DFT results

crystal	symmetry	system	functional	remark	result
Y4GeBiSe2	Imma	at 1.5 GPa	WC	-	theoretical band gap 0.00 eV
triclinic BiCoGaInLa	P1	-	r²SCAN	-	density ρ 7.974 g/cm3; average nearest-neighbor distance ⟨dNN⟩ 2.494 angstrom; a-axis lattice constant 6.539 angstrom; unit cell dimension b 6.655 angstrom; lattice constant c 8.869 angstrom
hexagonal BiEu3Na3Sb2	P-62m	-	HSE	-	theoretical band gap 0.80 eV
rhombohedral CaGeO6P2	R-3	-	MACE-MPA-0 (machine-learned potential)	doubtful: it relaxed to a cell whose proportions differ from the given one's by over 8%	V/N 14.1 A^3/atom
Fe6ZnGe	P4/mmm	-	HSE	doubtful: it relaxed to a cell whose proportions differ from the given one's by over 8%	net spin moment 2.17 μ_B/atom
Al2GeSe	I-42d	-2.4% biaxial strain in the (001) plane	MS1	-	electron band mass 0.34 mₑ
cubic AlFeOsTi	F-43m	under biaxial strain of +1.2% in the (001) plane	OFR2	-	net spin moment 0.21 μ_B/atom
rhombohedral AuF6Rb	R-3m	-	GGA-PBEsol	-	εs 5.1